Calculated properties

[DFT-PBE] AlGa5N4P2 in No. 156, neutral Al on the P site (next to 4 Ga), supercell size: 36 atoms, reference: pure elements: defect formation energy = 2.11 eV
[DFT-PBEsol] B3AlP4 in P-4m2, Se substituting for P (next to 4 B), 12.5% Se: lattice constant a = 3.353 Å, lattice constant c = 9.822 Å, mean distance from the doped site to its 4 nearest neighbours = 2.153 Å, change in volume per atom = 2.085 %
[DFT-PBEsol] copper metavanadate (CuV2O6) in No. 2, (100) surface, 10.4-Å-thick slab: mean distance to the nearest neighbour = 1.714 Å, distance between the film's outermost nuclei = 9.061 Å, shortest distance between two atoms = 1.655 Å
[PBE+D3(BJ)] VWMo2S8 in No. 25: density of states within about 0.4 eV of the Fermi level = 0.243 states/eV per atom, energy of mixing from W3VS8 and Mo3VS8 in the Pmm2 structure = -0.427 meV/atom
[DFT-PBEsol] CaKCO3F (11-20) in No. 187, 10.2-Å-thick slab: surface energy = 0.45 J/m2
[DFT-PBE] GaB2As3 in No. 8: calculated widest gap near the Fermi level = 0.567 eV, calculated gap between filled and empty levels = 0.567 eV
[r2SCAN+rVV10] marcasite iron disulfide in No. 58, neutral Fe vacancy, 48-site supercell: net spin moment of the cell = 2 μB, largest spin moment on one atom = 0.624 μB
[vdW-DF-C09] GaInO3 (0001) in No. 148, 4.7-Å-thick slab (remark: doubtful: it includes the strain energy of another functional's geometry): surface energy = 1.54 J/m2